Calculated properties

According to r2SCAN+rVV10, the reaction SiH3(NSi2H6) → SiH2(NSi2H6)* + H* at a full inhibitor layer of (dimethylamino)trimethylsilane (bound by SiMe3(NMe2) → SiC5H14N* + ½ H2; 2.0 per nm²), less one molecule per cell, on W(110) (clean surface) (1.48 nm² supercell) has a TS bond length of the reacting Si–H pair of 2.05 Å, a TS bond length of the reacting Si–W pair of 2.51 Å and a TS bond length of the reacting H–W pair of 1.78 Å.